Computed values

Task: estimate the r2SCAN meta-GGA result for Ag4 F4 S1 (C2/m, monoclinic).
Answer: unscreened plasma energy of free electrons 2.35 eV, least unscreened plasma energy over polarisations 1.21 eV, lowest plasmon 2.75 eV, width of clear window above plasmon 0.00 eV, plasmonic quality −ε1/ε2 at 633 nm 0.31 and sunlight absorbed by an opaque piece 62 %